Computed values

Crystal & Symmetry & Case & Functional & Result \\
\hline
TiSiC$_2$ & No. 115 & - & HISS & electron effective mass 0.53 m_e \\
Ge$_2$H$_8$N$_2$ & No. 14 & pressure: 2 GPa & DD-r²SCANH & calculated VBM–CBM gap 5.4 eV \\